{"compound": "CaNiIn2", "system": "(001) slab, about 8 Å thick", "method": "LDA", "average DOS within approximately ±0.2 eV of the Fermi level [states/eV per atom]": 0.701}
{"compound": "(101)-oriented Sc5Si3 surface", "space_group": "I4/mcm", "system": "9.5 Å film", "method": "HSE06", "average DOS within approximately ±0.2 eV of the Fermi level [states/eV per atom]": 0.597}
{"compound": "FeNi5Ga2", "space_group": "I4/mmm", "system": "(100) surface, 3.7 Å film", "method": "PBEsol", "remark": "doubtful", "average DOS within approximately ±0.2 eV of the Fermi level [states/eV per atom]": 0.831, "spin polarisation near the Fermi level [%]": -25.91}
{"compound": "Hf2PtAu", "space_group": "P21/m", "method": "r²SCAN", "average DOS within approximately ±0.2 eV of the Fermi level [states/eV per atom]": 0.547}
{"compound": "InSb2Se", "space_group": "R3m", "system": "sheet, 3 layers", "method": "r2SCAN+D3(BJ)", "average DOS within approximately ±0.2 eV of the Fermi level [states/eV per atom]": 0.371}
{"compound": "(101)-oriented VCo3Ga2 surface", "space_group": "P4/mmm", "system": "10.4 Å film", "method": "HSE03", "average DOS within approximately ±0.2 eV of the Fermi level [states/eV per atom]": 0.365}
{"compound": "(100)-oriented Y3Cu2 surface", "space_group": "Cmmm", "system": "4.4 Å film", "method": "LDA", "average DOS within approximately ±0.2 eV of the Fermi level [states/eV per atom]": 1.449}
{"compound": "(101)-oriented theta-Al2Cu surface", "system": "3.8 Å film", "method": "LDA", "average DOS within approximately ±0.2 eV of the Fermi level [states/eV per atom]": 0.534}
{"compound": "(001)-oriented CoPd2 surface", "space_group": "C2/m", "system": "17.8 Å film", "method": "HSE06", "average DOS within approximately ±0.2 eV of the Fermi level [states/eV per atom]": 0.277, "spin polarisation near the Fermi level [%]": -27.55, "max. atomic spin moment m_s [μB]": 2.452}
{"compound": "Mg3PtPd2", "space_group": "P4/mmm", "method": "PBEsol", "average DOS within approximately ±0.2 eV of the Fermi level [states/eV per atom]": 0.235}
{"compound": "(001)-oriented Sc3As2S surface", "space_group": "Immm", "system": "11.3 Å film", "method": "r²SCAN", "average DOS within approximately ±0.2 eV of the Fermi level [states/eV per atom]": 0.448}
{"compound": "CdZnO2", "space_group": "Cmc21", "method": "WC", "average DOS within approximately ±0.2 eV of the Fermi level [states/eV per atom]": 0.039}
{"compound": "MnPd4Al5", "space_group": "P4/mmm", "method": "HSE06", "average DOS within approximately ±0.2 eV of the Fermi level [states/eV per atom]": 0.263, "spin polarisation near the Fermi level [%]": -9.64, "max. atomic spin moment m_s [μB]": 3.526}
{"compound": "(11-20)-oriented Si4CGe3 surface", "space_group": "P3m1", "system": "5.5 Å film", "method": "PBEsol", "remark": "doubtful", "average DOS within approximately ±0.2 eV of the Fermi level [states/eV per atom]": 0.184}
{"compound": "ZrMo2SiC4", "space_group": "P3m1", "method": "HSE06", "average DOS within approximately ±0.2 eV of the Fermi level [states/eV per atom]": 0.248}
{"compound": "NiAuIn2", "system": "(11-20) slab, about 8 Å thick, with Ag for the outermost In", "method": "r²SCAN", "average DOS within approximately ±0.2 eV of the Fermi level [states/eV per atom]": 0.400}